Computed values

LAK on r²SCAN geometries predicts that an In atom (bonded to 5 O and 1 H; to 6 O without the defect; 2.13 Å from the defect) at an O vacancy holding two H (charge 0; as two H on metals; the missing O was bonded to 2 In, 1 Ga and 1 Zn; nearest metals In at 2.0 Å, Ga at 2.3 Å, In at 2.5 Å, Zn at 2.5 Å and Zn at 3.4 Å) in low-density a-InGaZnO4 (ρ = 4.75 g/cm³) (remark: such values missed their lab check, which had only other elements; a learned potential made the glass) has a quadrupole coupling C_Q of ¹¹⁵In of 213 MHz.